Computed values

At the SOGGA level, ordered In0.875Ga0.125P0.625As0.375 (P3m1) shows a ΔHf of -0.16 eV/atom. At the r2SCAN-L level, ordered In0.2Al0.8P0.2As0.8 (Imm2) shows a ΔHf of -0.56 eV/atom. At the r2SCAN+rVV10 level, ZnSb4Te7 (P-3m1) shows a ΔHf of -0.15 eV/atom. At the HSE06 level, In2Ga3Al3As8 (P3m1) shows a ΔHf of -0.48 eV/atom. At the PET-OMat-S (machine-learned potential) level, ZrPdSb (Pnma) shows a ΔHf of -0.74 eV/atom. At the PBEsol level, La3Ru2Si3 (C2/m) shows a ΔHf of -0.59 eV/atom. According to PET-OMat-S (machine-learned potential), Na3CaYS4 (P-43m) has a ΔHf of -1.36 eV/atom. At the PBEsol level, LaTi2B2 (I4/mmm) shows a ΔHf of -0.12 eV/atom. At the PET-OMat-S (machine-learned potential) level, Ti3C (Cmcm) shows a ΔHf of -0.37 eV/atom. According to SevenNet-l3i5 (machine-learned potential), Fe4PtMn4 (I4/mmm) has a ΔHf of -0.07 eV/atom. According to r2SCAN, Sc3In (Pm-3m) has a ΔHf of -0.35 eV/atom. According to r2SCAN, Zn2SnHfO6 (R3) has a ΔHf of -2.37 eV/atom. According to r2SCAN-L, Sc2Hf2Pd9Pt3 (Fmm2) (remark: doubtful: it includes the strain energy of another functional's geometry) has a ΔHf of -0.91 eV/atom. According to PBEsol, Co3PtCu3 (Imm2) has a ΔHf of 0.10 eV/atom. According to r2SCAN, Mg2HgZnTe4 (Cm) (remark: doubtful: it includes the strain energy of another functional's geometry) has a ΔHf of -0.70 eV/atom. At the TM level, KHCO3 (P-1) (remark: doubtful: it includes the strain energy of another functional's geometry) shows a ΔHf of -1.55 eV/atom.